compound, space group, system, method, remark, result
ruthenium palladium nickel silicide (RuPd2NiSi4), "Pm, #6", -, r2SCAN, -, volume 13.7 Å³ per atom
KAgC2N2, R-3m, -1% uniaxial strain along [1-100], PBEsol, doubtful, conduction-band effective mass 0.81 m_0
LaPtGeSi, "Cmcm, #63", -, r2SCAN, -, ΔHf -1.11 eV/atom
B19 TiPd, -, -, r2SCAN, -, density of states N(E) averaged over approximately EF ± 0.2 eV 1.050 states/eV per atom; mean Fermi speed 3.224 10⁵ m/s